DFT results

C1 N3 Zr4 (space group R-3m, no. 166); r²SCAN (remark: without LO-TO splitting); highest zone-center phonon 594 cm⁻¹
Mg3Cd3S5Se (space group P3m1); HSE06; calculated smallest direct gap 2.751 eV
B1 Ga3 P4 (space group R3m, no. 160), +1% uniaxial strain along [0001]; rVV10; energy relative to the unstrained cell 1.058 meV/atom; uniaxial stress, positive in tension 1.851 GPa
Br1 I1 P2 Pb4 (space group P2/m, no. 10); LAK; formation energy -0.5 eV per atom
Ag1 Al1 Cu2 (space group P4/mmm, no. 123); PBEsol; resistivity times mean free path, ρλ (mean over directions) 7.685 10⁻¹⁶ Ω m²; resistivity times mean free path, ρλ (in the basal plane) 7.887 10⁻¹⁶ Ω m²; resistivity times mean free path, ρλ (along c) 7.312 10⁻¹⁶ Ω m²; Poisson's ratio (Hill average) 0.366; longitudinal speed of sound in a polycrystal 4.903 km/s; transverse speed of sound in a polycrystal 2.256 km/s
Y6Pb3O2 (space group I4/mmm); MACE-MPA-0 (machine-learned potential) (remark: without LO-TO splitting); highest zone-center phonon 301 cm⁻¹
Al3 Rh1 Ru2 (space group Cmmm, no. 65), on the lattice of Ru2NiAl3; HISS; density of states within about 0.2 eV of the Fermi level 0.234 states/eV per atom
Sc3W2Se (space group Immm); r2SCAN+SOC; formation energy 0.2 eV per atom
NaInS2 (space group C2); r²SCAN; electron effective mass 0.23 electron masses
Ge1 Si3 (space group Fm-3m, no. 225); vdW-DF-cx (remark: doubtful: the k-mesh, or the interpolation on it, may be too coarse); density of states within about 0.2 eV of the Fermi level 0.447 states/eV per atom; mean Fermi velocity 14.29 10⁵ m/s
Au1 Ca2 Pd1 (space group Fm-3m, no. 225); WC; density of states within about 0.2 eV of the Fermi level 0.474 states/eV per atom; mean Fermi velocity 6.684 10⁵ m/s
Mo3 W1 Zr2 (space group R-3m, no. 166); HSE06; elastic constant C33 330.0 GPa; elastic constant C44 70.23 GPa; Poisson's ratio (Hill average) 0.344; longitudinal speed of sound in a polycrystal 5.591 km/s; transverse speed of sound in a polycrystal 2.729 km/s; elastic Debye temperature 347.4 K
Ge7 Si3 (space group R3m, no. 160); LDA; volume 21 Å³ per atom
Cd2 Hg2 Mg1 Te5 (space group Imm2, no. 44); LDA; volume 34 Å³ per atom
CdO (space group I4/m), +3.6% uniaxial strain along [100]; r²SCAN; lowest optical phonon at the zone centre (negative if imaginary) 40.38 cm⁻¹
Ga2B2As3Sb (space group R3m), on the lattice of Ga2B2P3Sb; MACE-MPA-0 (machine-learned potential) (remark: without LO-TO splitting); highest zone-center phonon 534 cm⁻¹